ωB97X-D3(BJ) predicts that gaseous Ni(CO)2⁻ (doublet, anion of: dicarbonylnickel) has a Hirshfeld charge on the Ni atom of -0.30 e, a Hirshfeld charge on each carbonyl ligand of -0.35 e, a Hirshfeld spin population on the Ni atom of 0.08 and a Hirshfeld spin population on each carbonyl ligand of 0.46.
ωB97X-D3(BJ) gives gaseous Ni(C2H4)(CO)3 (name: tricarbonyl(ethylene)nickel) a Hirshfeld charge on the Ni atom of -0.05 e, a Hirshfeld charge on the ethylene ligand of 0.05 e, a least positive Hirshfeld charge on one carbonyl ligand of -0.01 e and a most positive Hirshfeld charge on one carbonyl ligand of 0.01 e.
ωB97X-D3(BJ) predicts that gaseous Ni(CO)2(SMe2)⁻ (doublet, anion of: dicarbonyl(dimethyl sulfide)nickel) (remark: more diffuse functions might bind the anion more) has a Hirshfeld charge on the Ni atom of -0.28 e, a Hirshfeld charge on each carbonyl ligand of -0.36 e, a Hirshfeld charge on the dimethyl sulfide ligand of 0.01 e, a Hirshfeld spin population on the Ni atom of 0.13, a Hirshfeld spin population on each carbonyl ligand of 0.37 and a Hirshfeld spin population on the dimethyl sulfide ligand of 0.12.
ωB97X-D3(BJ) predicts that gaseous NiCl2(py)⁺ (doublet, cation of: dichloro(pyridine)nickel) (remark: a ground state's spin is unsure) has a Hirshfeld charge on the Ni atom of 0.53 e, a least positive Hirshfeld charge on one Cl atom of 0.00 e, a most positive Hirshfeld charge on one Cl atom of 0.01 e, a Hirshfeld charge on the pyridine ligand of 0.46 e, a Hirshfeld spin population on the Ni atom of 1.72 and a lowest Hirshfeld spin population on one Cl atom of -0.41.